First-principles data

r2SCAN with spin–orbit coupling run on CaAuScTe3 (space group Cmcm) finished: SOC-induced valence-band spin splitting = 0.00 meV, k-linear spin-splitting coefficient of the valence band = 0.00 eV Å, conduction-electron spin splitting = 0.00 meV, conduction-band spin-splitting coefficient α = 0.00 eV Å
r2SCAN run on Mg2Co3Ga5 (space group C2/c) finished: Co 3d PDOS per atom integrated over occupied states = 8.0, occupied Co 3d band center relative to the Fermi level = -1.69 eV, Ga 4s PDOS per atom integrated over occupied states = 1.2, occupied Ga 4s band center relative to the Fermi level = -6.72 eV, Ga 4p PDOS per atom integrated over occupied states = 2.5, occupied Ga 4p band center relative to the Fermi level = -3.85 eV